{"formula": "dissociation of adsorbed cyclo[C(CHC)CHCHCHCH] into cyclo[C(CC)CHCHCHCH]* and H* on Mo(110)", "xc": "harmonic transition-state theory on rev-vdW-DF2", "remark": "this method missed its lab check on barriers", "log10 of the forward rate constant in s⁻¹ (200 °C)": 6.1, "log10 of the forward rate constant in s⁻¹ (300 °C)": 7.4, "log10 of the forward rate constant in s⁻¹ (400 °C)": 8.3, "log10 of the backward rate constant in s⁻¹ (300 °C, per site at unit coverages)": 4.6}